Computed values

α-cristobalite SiO2(101) with 4.9 single silanols per nm², band of the Si-O stretch of OH bonded to Si (mixed with the motion of the slab's own bonds; the lower in wavenumber of 2 such; one mode per cell) at the reacting site after the step O-Ru(C5H5)* + H2O → O-Ru(OH)* + CpH (earlier: RuCp2 binds at O-H and loses Cp as CpH), 1.6 nm² cell
functional: rev-vdW-DF2
remark: not checked against measurements; the product may have lower forms
out-of-plane IR intensity per cell: 0.3 km/mol

otherwise hydrogen-covered silicon (110) face, band of the Si-H stretch of SiH bonded to three Si (the higher in wavenumber of 2 such; one mode per cell) at the reacting site after the step SiH3CH3(g) → SiH3* + CH3* (at two bonded surface atoms (bare Si and bare Si)), 1.3 nm² supercell
functional: r2SCAN+rVV10
remark: not checked against measurements; the product may have lower forms
out-of-plane IR intensity per cell: 7.4 km/mol